Calculated properties

Task: estimate the r2SCAN result for KNaTiGeO5 (Cmme).
Answer: electron self-trapping energy 1.11 eV, depth of the self-trapped electron's level 2.36 eV and self-trapping energy of an electron on a metal or metalloid 1.11 eV